DFT results

Within DFT-r2SCAN, Sc5NiGa4 (P4/mmm) is found to have a mean Bader charge (Sc) of 1.41 e, a mean Bader charge (Ni) of -1.59 e and a mean Bader charge (Ga) of -1.36 e.

La4RuAg2 (C2/m) was studied in DFT-r2SCAN, where its mean Bader charge (La) equals 1.04 e, its mean Bader charge (Ru) equals -1.84 e and its mean Bader charge (Ag) equals -1.16 e.